With PBE0-D3(BJ)/SMD//B3LYP-D4, we obtain for the aqueous cleavage of the Si-N bond of Si(NHSiH3)3-NH2 (a cluster model of silicon nitride) by NH2O⁻ (3 further explicit waters, etchant at 1 mol/L, associative path) (remark: this method missed its lab check; the change with temperature is unreliable; a lower path may exist; ωB97M-V's Si-N barriers are far below those from measured etch rates) a log10 of the Eyring rate per bond in s⁻¹ (80 °C, 1 mol/L of etchant) of 0.2.